With HSE06+D3, we obtain for rhombohedral TiSHBr (R3m) (lattice fixed to that of TiSHCl) a theoretical smallest direct gap of 2.334 eV and a median energy of optical excitations of 5.547 eV.
With DFT-r2SCAN, we obtain for monoclinic CoMnSi2 (P2_1) (remark: doubtful: it includes the strain energy of another functional's geometry) a formation enthalpy of -0.35 eV atom⁻¹.
Calculations on tetragonal As2OS2 (P4/nmm) with HSE06+D3(BJ) yield an average volume per atom of 15.9 Å3/atom.
With DFT-HSE06, we obtain for tetragonal TaPb2ScO6 (P4/mbm) (ε_[100] = -2%, uniaxial) a theoretical smallest direct gap of 2.877 eV, a strain energy per atom of 4.073 meV atom⁻¹ and a longitudinal stress in uniaxial tension (+) or compression (−) of -4.697 GPa.
Calculations on monoclinic In2Ni2Na (C2/m) with DFT-HSE06 yield a wavenumber of the lowest-lying optical phonon at the Brillouin zone centre (negative if imaginary) of 96.41 1/cm.
With DFT-r2SCAN, we obtain for orthorhombic Mg2Ge (Pnma) (+1.6% biaxial strain parallel to (001)) a density of states within about 0.4 eV of the Fermi energy of 0.152 states/eV per atom, a strain energy per atom of 3.773 meV atom⁻¹ and an average in-plane stress (tensile positive) of 1.889 GPa.
With SevenNet-l3i5 (machine-learned potential), we obtain for AgCuAl2S4 (I-42m) (+1.5% biaxial strain in the (001) plane) a strain energy per atom of 2.190 meV atom⁻¹ and an average in-plane stress (tensile positive) of 1.157 GPa.
With N12, we obtain for tetragonal PbPd6Sb (P4/mmm) a theoretical VBM–CBM gap of 0.00 eV.
Calculations on tetragonal Mg2Ba2AsSbF2 (P4mm) with DFT-PBEsol yield a ρ of 4.851 g/cm³, a mean nearest-neighbour (NN) spacing of 2.689 Å, a lattice constant a of 4.459 Å, a unit-cell edge length c of 9.604 Å and an average of the 8 shortest interatomic distances from the Mg site of 2.967 Å.
Calculations on Au5In2Sn (I4/mmm) with PET-OMat-S (machine-learned potential) yield a formation enthalpy of -0.09 eV atom⁻¹.
With DFT-r2SCAN, we obtain for orthorhombic SnPb3S2Se2 (Pmm2) an average volume per atom of 27.7 Å3/atom.
Measurements on unstrained InCuS2 (phase not stated) find a band gap of 1.45 eV (photocathode material). Calculations on CuAu-type InCuS2 (-1.6% biaxial strain parallel to (001)) with r²SCAN+D3(BJ) yield a theoretical VBM–CBM gap of 0.41 eV.
With DFT-PBEsol, we obtain for orthorhombic SnGeSSe (Pmmn) a formation enthalpy of -0.35 eV atom⁻¹.
Calculations on monoclinic Sn2CdO2Cl2 (C2/m) with DFT (LDA) yield an average volume per atom of 19.4 Å3/atom.
With DFT-PBEsol, we obtain for HfZr2C2 (Immm) (remark: without LO-TO splitting) a highest phonon wavenumber at q = 0 (without LO–TO splitting) of 600 1/cm.
With rev-vdW-DF2, we obtain for orthorhombic NiVNb2 (Ama2) a density of states within about 0.2 eV of the Fermi energy of 1.372 states/eV per atom.
Calculations on tetragonal Al3Co6MoNb2 (P4/mmm) with MACE-MPA-0 (machine-learned potential) yield an average volume per atom of 12.8 Å3/atom.
Calculations on triclinic C3H7NO2 (P-1) (at 1 gigapascals) with r²SCAN+D3(BJ)-ATM (remark: doubtful) yield a hole eff. mass (directional harmonic avg.) of 3.886 mₑ.
With TM, we obtain for orthorhombic HgZn5SiO8 (Immm) (remark: doubtful: it includes the strain energy of another functional's geometry) a formation enthalpy of -1.46 eV atom⁻¹.
With DFT-HSE06, we obtain for trigonal Nb6Mg3O11 (P-3m1) (biaxially strained by +1.5% in the (10-10) plane, cell otherwise fixed) a theoretical VBM–CBM gap of 1.22 eV.
Calculations on hexagonal AuMo4GeC2 (P-6m2) (ε_[11-20] = -2.4%, uniaxial) with PET-OMAD-S (machine-learned potential) yield a strain energy per atom of 5.133 meV atom⁻¹ and a longitudinal stress in uniaxial tension (+) or compression (−) of -4.965 GPa.
Calculations on orthorhombic C8O4Te2 (Pnnm) (+3% biaxial strain parallel to (001)) with r²SCAN+D3(BJ) yield a theoretical VBM–CBM gap of 1.00 eV.
Calculations on ZrFeRhTl (F-43m) with vdW-DF3-opt1 yield a theoretical VBM–CBM gap of 0.00 eV.
With MACE-MPA-0+D3(BJ) (machine-learned potential), we obtain for chalcopyrite GaAgS2 (ε_[100] = +2%, uniaxial) a strain energy per atom of 0.729 meV atom⁻¹ and a longitudinal stress in uniaxial tension (+) or compression (−) of 0.560 GPa.
With MEAM (force field), we obtain for cubic V (Im-3m) (+1% biaxial strain parallel to (111)) a strain energy per atom of 1.695 meV atom⁻¹ and an average in-plane stress (tensile positive) of 1.936 GPa.
With HSE06+BSE, we obtain for orthorhombic Ca4TeSF4 (Cmmm) a lowest direct exciton binding energy of 0.721 eV, a reflectivity at 589 nm of 15.51 % and an optical constant n at 589 nm of 2.300.
Calculations on trigonal WNb2Si3C6 (P3m1) with PET-OMat-S (machine-learned potential) yield a bulk modulus of 195 GPa.
With PET-OMat-S (machine-learned potential), we obtain for orthorhombic Zn4Au5Pd (Cmmm) a Voigt–Reuss–Hill shear modulus of 21.24 GPa, a VRH-averaged elastic modulus E of 60.19 GPa, a Poisson's ratio (Hill) of 0.417, a longitudinal wave speed c_L in a polycrystal of 3.275 km s⁻¹, a polycrystalline shear wave velocity of 1.238 km s⁻¹ and a Debye temperature from elastic constants of 165.2 K.
With DD-r²SCANH, we obtain for triclinic C16H8N2 (P-1) (at 2 gigapascals) a theoretical smallest direct gap of 2.671 eV.
With PET-MAD-S 1.6 (machine-learned potential), we obtain for Cu3Al (P63/mmc) (-0.75% biaxial strain in the (10-10) plane) an average volume per atom of 11.9 Å3/atom.
Calculations on orthorhombic Sn4Pd (Ccce) (ε_[100] = +3%, uniaxial) with PET-MAD-S 1.6 (machine-learned potential) yield a strain energy per atom of 3.758 meV atom⁻¹ and a longitudinal stress in uniaxial tension (+) or compression (−) of 1.681 GPa.
Calculations on hexagonal WCdN2 (P6_3/mmc) (lattice fixed to that of ZnWN2) with DFT-HSE06 yield a Debye temperature from elastic constants of 568.6 K.